{"compound": "Sn3O4 (tritin tetroxide)", "space_group": "No. 135", "system": "at 600 K", "method": "DFT (r2SCAN)", "frequency below which phonons contribute 50% of κL [cm⁻¹]": 36, "frequency below which phonons contribute 90% of κL [cm⁻¹]": 180}
{"compound": "Ta2FePtSn2", "space_group": "No. 122", "method": "DFT (r2SCAN)", "longitudinal e_max [C/m2]": 1.47, "highest longitudinal piezoelectric charge constant d [pC/N]": 9.3, "highest shear-mode piezoelectric charge coefficient [pC/N]": 20.2, "absolute value of the hydrostatic piezoelectric charge coefficient [pC/N]": 0.0, "highest longitudinal piezoelectric coefficient g [mV m/N]": 31.6, "highest thickness coupling coefficient k_t² [%]": 2.7}